First-principles data

At the DFT-HSE06 level, AsGaO2S (P4mm, no. 99) shows a formation energy from the elements of -0.95 eV atom⁻¹. According to DFT-r2SCAN, Pt9Pd3Sc2Mg2 (Cm, no. 8) (Cm order with 42% unlike pairs) has a formation energy from the elements of -0.83 eV atom⁻¹. At the MACE-MPA-0+D3(BJ) (machine-learned potential) level, Al4Ga3InP8 (R3m, no. 160) shows a formation energy from the elements of -0.45 eV atom⁻¹. According to OFR2, InSnBi (Pnma) (remark: doubtful: it includes the strain energy of another functional's geometry) has a formation energy from the elements of 0.10 eV atom⁻¹. At the DFT-HSE06 level, Cu2BiSbS2F4 (Amm2) (remark: doubtful: it includes the strain energy of another functional's geometry) shows a formation energy from the elements of -1.35 eV atom⁻¹. According to RPA@r2SCAN, AlNaSe2 (P-3m1, no. 164) (remark: doubtful: it includes the strain energy of another functional's geometry) has a formation energy from the elements of -1.26 eV atom⁻¹. According to DFT-PBEsol, SnSi7C2 (Imm2, no. 44) has a formation energy from the elements of 0.20 eV atom⁻¹. According to PET-OMat-S (machine-learned potential), SnCo3Mn2 (Cmmm, no. 65) has a formation energy from the elements of -0.03 eV atom⁻¹.